formula; system; functional; remark; distance from N to its nearest bonded H neighbour [Å]; distance from N to its farthest bonded H neighbor [Å]; N-C bond distance [Å]; d(N–Si_surf) [Å]; d(H···N) of the donated H-bond [Å]; height along the surface normal, measured from the adsorbate-free slab's topmost heavy atom [Å]
a-Si₃N₄ with 4.3 NH₂/nm² and 4.3 NH/nm²; "N atom (bonded to 2 H and C, and to Si of the surface; donating an H bond to N) of intact adsorbed BuNH2, surface coverage 0.86 nm⁻²"; r2SCAN+rVV10; "one small patch, and a learned potential made the glass; the surface is metastable, as it has a lower form; a bond of the surface opens"; 1.02; 1.04; 1.49; 1.89; 1.89; 0.0